With r2SCAN+rVV10, we obtain for BiAuS2 (P3_121) a crystallographic density Dx of 8.00 g/cm³ and an energy of cohesion of 3.38 eV atom⁻¹.
With DFT (r2SCAN), we obtain for CuCr2O4(SO4)2 (P2_1/c) a crystallographic density Dx of 3.67 g/cm³, an E_hull (compound itself excluded from the hull) of 80 meV atom⁻¹ and an energy of cohesion of 4.45 eV atom⁻¹.
Calculations on Zr6FeAl2 (P-62m) with DFT-PBE yield a crystallographic density Dx of 6.01 g/cm³, an E_hull (compound itself excluded from the hull) of 4 meV atom⁻¹, an energy of cohesion of 5.75 eV atom⁻¹ and a Fermi-level density of states of 1.25 per eV per atom.
With DFT (r2SCAN), we obtain for LiVN2 (P41212) a crystallographic density Dx of 3.11 g/cm³, an E_hull (compound itself excluded from the hull) of -5 meV atom⁻¹ and an energy of cohesion of 4.98 eV atom⁻¹.
Calculations on ThSi2-type BaGe2 (I41/amd) with DFT (r2SCAN) yield a crystallographic density Dx of 5.55 g/cm³, an E_hull (compound itself excluded from the hull) of 49 meV atom⁻¹, an energy of cohesion of 3.85 eV atom⁻¹ and a Fermi-level density of states of 0.37 per eV per atom. As measured, it has a density of 5.6 g/cm³ (alpha-ThSi2 type, high-pressure phase, measured density).
Calculations on CsCu2I3 (F-43m) with r2SCAN+rVV10 yield a crystallographic density Dx of 4.85 g/cm³, an E_hull (compound itself excluded from the hull) of 29 meV atom⁻¹ and an energy of cohesion of 2.94 eV atom⁻¹. When CsCu2I3 (Cmcm) is measured, the density is 5.01 g/cm³ (single crystal).
Calculations on TlMoO3 (P4mm) with DFT (r2SCAN) yield a crystallographic density Dx of 7.00 g/cm³ and an energy of cohesion of 4.90 eV atom⁻¹.
With DFT (r2SCAN), we obtain for NaBaSb (Pnma) a crystallographic density Dx of 4.43 g/cm³, an E_hull (compound itself excluded from the hull) of -89 meV atom⁻¹ and an energy of cohesion of 2.95 eV atom⁻¹.
With DFT (r2SCAN), we obtain for LaEuScO4 (I4mm) a crystallographic density Dx of 6.55 g/cm³, an E_hull (compound itself excluded from the hull) of 69 meV atom⁻¹ and an energy of cohesion of 6.61 eV atom⁻¹.
Calculations on NaFe2O3 (P-3m1) with r2SCAN+rVV10 yield a crystallographic density Dx of 4.96 g/cm³, an E_hull (compound itself excluded from the hull) of 49 meV atom⁻¹, an energy of cohesion of 4.90 eV atom⁻¹ and a Fermi-level density of states of 0.25 per eV per atom.
With r2SCAN+U, we obtain for Fe2O3 (P6_3/mmc) a crystallographic density Dx of 4.95 g/cm³ and an E_hull (compound itself excluded from the hull) of 103 meV atom⁻¹. In the lab, Fe2O3 (trigonal, R-3c) shows a density of 5240 kg/m³ (293 K).
Calculations on Tl2Hg3Se3S (C2) with r2SCAN+rVV10 yield a crystallographic density Dx of 8.70 g/cm³, an E_hull (compound itself excluded from the hull) of 3 meV atom⁻¹ and an energy of cohesion of 2.34 eV atom⁻¹.